r2SCAN meta-GGA predicts that the GaCuSi₂As₄ (102) surface in I4̄2m has a surface energy γ of 0.74 J m-2.

r2SCAN meta-GGA predicts that CsFeAl2F9 in C2/c has a shear elastic modulus of 43 GPa and an elastic modulus of 106 GPa.

r²SCAN+rVV10 gives wurtzite indium(III) arsenide in P6₃mc a magnetic moment of 0.00 μB/atom.

DFT (PBEsol) predicts that the (100) facet of yttrium osmium silicide YOsSi₃ in I4mm has a work function Φ of 4.37 eV.

r²SCAN+rVV10 gives the (110) surface of CdGa6As4Se4 in P-42m (remark: may be polar) a surface energy γ of 0.77 J m-2.

r2SCAN meta-GGA gives the (012̄) facet of magnesium aluminum titanium oxide MgAl₂Ti₃O₁₀ in P1̄ a surface energy γ of 1.14 J m-2.

r2SCAN meta-GGA predicts that the (100) facet of cesium thallium zirconium telluride CsTlZrTe₃ in P2₁/c has a surface energy γ of 0.07 J m-2.

r²SCAN+rVV10 predicts that the Cs₆SBr (131̄) surface in C2/m (remark: perhaps lowered by a distortion) has a surface energy γ of 0.13 J m-2.

r2SCAN meta-GGA gives the scandium zirconium nitride ScZrN₂ in P4/mmm (spin-orbit: if heavy) a phonon-limited resistivity at 300 K along the most conductive direction (r2SCAN, with any spin-orbit correction) of 15.99 μΩ·cm, a resistivity anisotropy ρ_max/ρ_min (r2SCAN, with any spin-orbit correction) of 1.39, a r2SCAN Ziman electron-phonon resistivity at 77 K, SOC-corrected where applicable of 1.34 μΩ·cm, a relative increase in electron-phonon resistivity with temperature at 300 K in r²SCAN (spin-orbit correction included, if any) of 0.448 % per K, a Drude momentum relaxation time of electrons at 300 K in r2SCAN, with any spin-orbit coupling correction included of 7.8 fs and a r²SCAN intraband plasma frequency with spin-orbit coupling correction, if any of 5.95 eV.

r2SCAN meta-GGA gives cubic perovskite potassium bismuthate an incompressibility of 107 GPa.

r2SCAN meta-GGA gives the magnesium zinc nitride Mg₁₉Zn₈N₁₈ in P31m a magnetic moment of 0.00 μB/atom.

r²SCAN+U gives MnZr(BO3)2 in R-3 a max. atomic moment of 4.33 μB, a magnetization of 0.00 T and an energy change from FM to the most stable non-FM ordering of -1 meV per magnetic atom.

r2SCAN meta-GGA gives the cadmium gold tin sulfide CdAu₂SnS₄ in P2/c an incompressibility of 61 GPa.

r²SCAN+rVV10 gives the (110) surface of NO2F in Cmcm a surface energy γ of 0.09 J m-2.

r2SCAN meta-GGA gives ScZr2N3 in Immm a shear elastic modulus of 173 GPa and an elastic modulus of 421 GPa.

isotropic Eliashberg theory in r²SCAN gives Sc2VMoC4 in P63/mmc a r2SCAN superconducting transition temperature from isotropic Eliashberg theory of 9.3 K.

AMSET without the carriers' screening of phonons (r²SCAN's bands fitted to HSE06's, with spin-orbit coupling) gives TlTaS3 in Pnma (temperature: 600, bands: hse06, carriers: electrons, doping: 19) an AMSET thermopower at n = 10¹⁹ cm⁻³ and T = 600 K of -464 uV/K, a peak n-type thermoelectric power factor S²σ at 600 K from AMSET of 6.2 μW/(cm K²), a peak n-type thermoelectric power factor S²σ at 600 K along the most favorable axis, from AMSET of 18.2 μW/(cm K²), a thermoelectric power factor (PF) anisotropy ratio, best/worst axis, with electron doping optimised for the best axis (AMSET, T = 600 K) of 906.4 and a peak dimensionless figure of merit for electron carriers at 600 K with an assumed phonon thermal conductivity κph of 0.29.

r2SCAN meta-GGA predicts that NaMo3O8 in Amm2 has an enthalpy of formation of -2.10 eV per atom.

HSE06 with independent particles, at long wavelengths gives defect chalcopyrite cobalt thiogallate a static-limit birefringence Δn(0) at the HSE06 independent-particle level of 0.011 and a zero-frequency refractive index n(0) from HSE06 bands in the IPA of 2.29.

HSE06 hybrid DFT gives the barium gallium tin oxide BaGa₂SnO₆ in C2/m (temperature: 300) a lattice thermal cond. κ_latt ∥ c (T = 300 K, HSE06, Boltzmann eq.) of 4.40 W/m·K.

G₀W₀@r²SCAN gives AlGe in Pmma (start: r²SCAN) a G0W0 quasiparticle lifetime of electrons 2 eV above the Fermi level of 13.8 fs, a G₀W₀ IMFP for 2 eV electrons of 7.8 nm, a quasihole lifetime at 2 eV from one-shot GW of 13.1 fs, a G0W0 hole inelastic mean free path at 2 eV of 8.5 nm and a G₀W₀ IMFP for 5 eV electrons of 2.1 nm.

r²SCAN+U gives Cr3BO6 in Pnma a shear elastic modulus of 123 GPa and an elastic modulus of 311 GPa.

r²SCAN+rVV10 gives the (100) surface of Cs2RbBiTe3 in P213 a surface energy γ of 0.22 J m-2.

r2SCAN meta-GGA gives the (103) facet of yttrium tungsten carbide YWC₂ in Pnma a surface energy γ of 1.98 J m-2.

r2SCAN meta-GGA gives the (112) facet of manganese aluminum silicide Mn₆AlSi in P4/mmm a surface energy γ of 1.76 J m-2.

HSE06 hybrid DFT predicts that Ga₂MnGeN₄ in Pmn2₁ has a computed Eg^dir of 2.63 eV, a computed energy gap including spin-orbit interaction of 2.63 eV, a ρ of 5.73 g/cm³ and a decomposition energy ΔEd (compound minus competing phases) of 21 meV atom⁻¹.

HSE06 hybrid DFT predicts that Ga₂HgSiP₄ in I4̄2m has a computed E_gap of 2.09 eV.

r2SCAN meta-GGA predicts that the Hf₄In₂Na₃N₈F (112̄0) surface in P3m1 has a surface energy γ of 2.07 J m-2.

r²SCANh predicts that Ta₂Lu₃NaCs₄O₁₂ in P2₁2₁2 has a magnetic moment of 0.00 μB/atom.

G₀W₀@HSE06 with spin-orbit coupling predicts that CaGe₂S₂ in P3̄m1 has an E_inv (G0W0, negative for inverted bands) of 0.58 eV and an energy margin of the topological classification (G0W0) of 0.58 eV.

r2SCAN meta-GGA predicts that NH4Ga4F12 in P3m1 (wavelength: 633, thickness: 10) has a smallest principal plasma frequency ħω_p of 1.99 eV, an intermediate-to-maximum principal plasma frequency ratio of 0.77, a transparency bandwidth above the lowest plasmon energy of 7.03 eV, a reflectivity at 633 nm of 43 %, a Q_LSP (−ε′/ε″) at 633 nm of 0.44 and a CIELAB L* of 36.

r2SCAN meta-GGA predicts that the rubidium thallium oxide RbTlO₂ in R3̄m has a mean atomic volume of 16.9 Å³/atom.